With DFT-HSE06, we obtain for a regular Hf-O bond in the near-interface region of HfO2 on the (001) surface of Si (1.7 Å into the amorphous HfO2 from interface 1, the upper (001) face of Si against HfO2, total charge 0, reaction: among the atoms of Hf-O + HF, a step that breaks Si-O, O-Hf, O-H and Hf-F and forms Si-F, O-H and O-Hf) (remark: one path at one site in one model; a more direct path may be much lower; not checked against measurements) a ΔETS vs. neutral site + HF(g) of 1.82 eV.